Formula, Space group, System, Method, Remark, Result
MnPd₃Ga₂, No. 123, "(110) slab, 8.9 Å slab", PBEsol, -, density of states within about 0.2 eV of the Fermi level 0.509 states/eV per atom; spin polarisation near the Fermi level -9.89 %; largest spin moment on one atom 4.075 μB
La₂Pd₄As₃Te, No. 21, "Si at the As position (5-fold site), site fraction 1/9", PBEsol, -, substitution energy -0.17 eV
MgLa₂Sn₈, No. 123, "neutral H interstitial defect, 33-atom host supercell, chemical potentials taken from the elemental phases", optB88-vdW, doubtful: it includes the strain energy of another functional's geometry, formation energy 0.58 eV
Ca₃Mg₄Y₂, -, "(0001) thin film, roughly 10 angstroms thick, using the ordered phase's crystallographic axes", PBEsol, -, work function 2.62 eV
CsCoF₃, No. 194, "(112̄0) slab, 6.2 Å slab", SevenNet-0 (machine-learned potential), -, surface energy 0.21 J/m2
YMnC₂, No. 194, "(112̄0) slab, 5.0 Å slab", PBEsol, -, calculated band gap 0.00 eV
Cu₂Sb₃, No. 167, "(101̄1) slab, 14.0 Å slab", HISS, -, density of states within about 0.2 eV of the Fermi level 0.325 states/eV per atom
IrInO₄, No. 14, -, r2SCAN, -, formation energy -1.21 eV/atom